Simulation summary

orthorhombic Hf<sub>2</sub>ZrN (space group Cmmm)
functional: r²SCAN
total magnetic moment per atom: 0.0 Bohr magnetons per atom

tetragonal Nb<sub>3</sub>Ge<sub>2</sub> (space group P4/mbm)
functional: r²SCAN+rVV10
total magnetic moment per atom: 0.0 Bohr magnetons per atom